* α-cristobalite SiO₂(101) surface with 4.9 single silanol groups per nm², band of the Si-O stretch of OH bonded to Si (the higher in wavenumber of 2 such; one mode per cell) at the reacting site after the step O-SiMe3* + SiH2(NEt2)2 → O-SiH2(NEt2)* + SiMe3(NEt2) (earlier: SiMe3(NMe2) binds at O-H and loses NMe2 as HNMe2), simulation cell of 1.6 nm²: r²SCAN+rVV10 (remark: not checked against measurements; the product may have lower forms) infrared intensity (per cell, field normal to the surface) 150 km/mol